First-principles data

LDA run on Co3Ga [Cmcm, no. 63] finished: calculated band gap = 0.00 eV
mBEEF run on MnFe2PtNi4 [P4/mmm] finished: calculated band gap = 0.00 eV